Simulation summary

the reaction CH2N* → CH2* + N* on Al/Rh-terminated RhAl(110) | rev-vdW-DF2 (remark: this method missed its lab check) | activation barrier from the adsorbed reactant: 2.19 eV